Calculated properties

[r²SCAN+U] monoclinic Cs₃MoO₄ (cesium molybdenum oxide) in P2₁/m, No. 11: ΔHf = -1.95 eV per atom
[r²SCAN+DMFT at 600 K with no U on the anions, paramagnetic, from the conductivity under 0.5 eV] tetragonal Sc₄TiN₅ (scandium titanium nitride) in I4/m, No. 87, double counting: following, bands: r2scan, kelvin: 600, wavelength: 633: plasma energy from the DMFT conductivity integrated up to 0.5 eV = 4.13 eV
[r²SCAN+rVV10] rhombohedral Mg₃BiSb₅ (magnesium bismuth antimonide) in R3m, No. 160: shear modulus μ = 9 GPa, elastic modulus (E) = 24 GPa
[r²SCAN] triclinic Fe₃Ga₂Si₃ (iron gallium silicide) in P1̄, No. 2: bulk modulus = 155 GPa
[r²SCAN] triclinic ordered Cs₁.₅K₀.₅HfO₃ in P1̄, No. 2: cell volume per atom = 20.6 Å³/atom
[r²SCAN] rhombohedral GdLuO₃ (gadolinium lutetium oxide) in R3c, No. 161: calculated band gap = 4.54 eV
[r²SCAN+rVV10] trigonal BNbO₆Te in P3, No. 143: net magnetization = 0.00 μB per atom
[HSE06, on the structure from r²SCAN] monoclinic FeGdO₆PbTi in Pc, No. 7: optical dielectric constant ε∞ calculated with HSE06 = 5.91
[r²SCAN+rVV10] rhombohedral Y₃N₂ (yttrium nitride) in R3̄m, No. 166: bulk modulus = 103 GPa
[r²SCAN] orthorhombic V-Zn compound VZn₅ in Cmmm, No. 65: crystallographic density Dx = 7.41 g/cc, E_compound − E_competing phases = 24 meV atom⁻¹, cohesive energy = 2.04 eV per atom, electronic DOS g(EF) = 0.32 per eV per atom
[r²SCAN+rVV10] rhombohedral Bi₇Te (bismuth telluride) in R3̄m, No. 166: width of the spectral range with hyperbolic behavior = 0.00 eV, metric chroma (C*) = 4, lightness L* = 89, a* value = 3, b* (yellowness/blueness) = -2, minimum principal-axis plasma energy ħω_p,min = 1.67 eV
[Boltzmann equation in r²SCAN, with Nb's mass set to 180.9] Ca2TaNbO4F2 in Pma2, temperature: 300, mass of: Nb, mass: 180.9: Tr(κph)/3 at room temperature from the phonon Boltzmann equation at the r2SCAN level, with one atomic species assigned a different mass = 14.64 W/(m K), maximum directional κL at room temperature from the r2SCAN phonon Boltzmann transport equation with one element's mass modified = 20.38 W/(m K), lattice thermal conductivity along the least conductive direction at room temperature (BTE, r2SCAN, one element's atomic mass modified) = 3.83 W/(m K), r2SCAN-BTE phonon thermal conductivity anisotropy factor (highest/lowest direction) at room temperature after changing the atomic mass of one element = 5.32, isotopically pure average lattice thermal conductivity at room temperature (r2SCAN, BTE, one element's mass changed) = 14.97 W/(m K), mean fractional linewidth ⟨Γ/ω⟩ at room temperature from the phonon BTE (r2SCAN, one element assigned a different mass) = 0.93 %
[HSE06+D3] monoclinic LiNbMoS₄ (lithium niobium molybdenum sulfide) in P2/m, No. 10: net magnetization = 0.00 μB per atom
[MPB, on r²SCAN with the gap of HSE06] triclinic Sc₁₁Nb₃O₂₄ (scandium niobium oxide) in P1, No. 1: lower wavelength bound of a waveguide's anomalous-dispersion regime = 591 nm
[Meep, on r²SCAN+rVV10] hexagonal Pt-In-Bi compound Pt₂InBi in P6̄m2, No. 187: wire-grid polarizer extinction ratio at 193 nm = 15.2 dB, transmission of the wire grid at 193 nm = 27 %
[DFT-LDA] hexagonal Sc-Mo-Tc compound Sc₂MoTc₃ in P6₃/mmc, No. 194: cell volume per atom = 16.4 Å³/atom
[r²SCAN] tetragonal Bi₂OSe₂ in P4/nmm, No. 129: bulk modulus = 59 GPa
[Boltzmann equation in PET-MAD, on a structure that the potential relaxed and DFT didn't] monoclinic GeHfLu₄O₁₂Si in C2, No. 5, temperature: 300: relative coherence contribution to the lattice thermal conductivity at room temperature (BTE, machine-learned potential) = 3.73 %, 4-phonon scattering normalised by total scattering for heat-transporting modes at room temperature (phonon Boltzmann equation, MLFF) = 2.8 %, phonon mean free path at 50% cumulative lattice thermal conductivity at room temperature (BTE, machine-learning potential) = 86.2 nm, aa component of the lattice thermal conductivity tensor at room temperature (phonon Boltzmann equation, ML interatomic potential) = 12.74 W/(m K), bb component of the lattice thermal conductivity tensor at room temperature (BTE with MLIP force constants) = 10.80 W/(m K), c-axis κ_lat at room temperature from Boltzmann transport with a machine-learned force field = 10.30 W/(m K)
[r²SCAN] orthorhombic Nb₂CoB₂ (niobium cobalt boride) in Immm, No. 71: crystallographic density Dx = 7.99 g/cc, cohesive energy = 6.63 eV per atom, electronic DOS g(EF) = 0.448 per eV per atom
[at 2090 nm, r²SCAN carried to HSE06's gap by Miller's rule] Ga8Te7Se5 in P1, wavelength: 2090: largest effective NLO coefficient among phase-matching directions at 2090 nm = 60.21 pm/V, phase-matched second-harmonic figure of merit d_eff²/n³ at a fundamental wavelength of 2090 nm = 159.05 pm²/V², powder d_eff (λ = 2090 nm) = 57.70 pm/V, maximum second-order NLO coefficient d with the second harmonic co-polarized with the 2090 nm pump = 109.62 pm/V
[r²SCAN] monoclinic BeCdZn₂P₄ (beryllium cadmium zinc phosphide) in P2₁, No. 4: crystallographic density Dx = 4.53 g/cc, E_compound − E_competing phases = 134 meV atom⁻¹, cohesive energy = 2.83 eV per atom
[r²SCAN+U+rVV10] CuMg3O4 in P4122: net magnetization = 0.00 μB per atom
[r²SCAN+rVV10] monoclinic Na₂Sn₂S₃ (sodium tin sulfide) in Cm, No. 8: net magnetization = 0.00 μB per atom
[r²SCAN] rhombohedral ZnReO₃ (zinc rhenium oxide) in R32, No. 155: net magnetization = 0.00 μB per atom
[r²SCAN] orthorhombic Ta-Mo-Tc compound Ta₉Mo₂Tc₉ in Pmmm, No. 47: ΔHf = -0.50 eV per atom
[r²SCANh] orthorhombic Au₂O₃ (gold(III) oxide) in Fdd2, No. 43: ΔHf = -0.08 eV per atom [observed: formation enthalpy -3 kcal/mol]
[r²SCAN+rVV10] kagome Bi₅CsTi₃: cell volume per atom = 30.3 Å³/atom
[r²SCAN+rVV10] GaGe2Bi in I-42d: bulk modulus = 55 GPa
[r²SCAN] MoTc6C in P3m1: ΔHf = 0.03 eV per atom
[Boltzmann equation in PET-MAD, on a structure that the potential relaxed and DFT didn't] rhombohedral KZn₂ScO₄ (potassium zinc scandium oxide) in R3̄m, No. 166, temperature: 300: directionally averaged lattice contribution to the thermal conductivity at room temperature (MLFF + BTE) = 13.34 W/(m K), maximum directional lattice thermal conductivity κ_lat at room temperature (BTE with MLIP force constants) = 17.36 W/(m K), MLIP-BTE phonon thermal conductivity at room temperature, minimised over all directions = 5.32 W/(m K), ratio of maximum to minimum directional lattice thermal conductivity at room temperature from the Boltzmann transport equation with a machine learning interatomic potential = 3.27, average isotopically pure lattice thermal conductivity at room temperature (BTE, machine-learning potential) = 13.78 W/(m K), MLIP-BTE average phonon linewidth normalized by frequency at room temperature = 1.79 %
[r²SCAN] Li6Cr3Be2Si6F6 in I4/mmm: crystallographic density Dx = 3.61 g/cc, cohesive energy = 4.25 eV per atom
[Boltzmann equation in r²SCAN+rVV10, with Be's mass set to 65.4] rhombohedral AsBeInTe in R3m, No. 160, temperature: 300, mass of: Be, mass: 65.4: Tr(κph)/3 at room temperature from the phonon Boltzmann equation at the r2SCAN level, with one atomic species assigned a different mass = 11.47 W/(m K), maximum directional κL at room temperature from the r2SCAN phonon Boltzmann transport equation with one element's mass modified = 12.00 W/(m K), lattice thermal conductivity along the least conductive direction at room temperature (BTE, r2SCAN, one element's atomic mass modified) = 10.40 W/(m K), r2SCAN-BTE phonon thermal conductivity anisotropy factor (highest/lowest direction) at room temperature after changing the atomic mass of one element = 1.15, isotopically pure average lattice thermal conductivity at room temperature (r2SCAN, BTE, one element's mass changed) = 11.59 W/(m K), mean fractional linewidth ⟨Γ/ω⟩ at room temperature from the phonon BTE (r2SCAN, one element assigned a different mass) = 1.05 %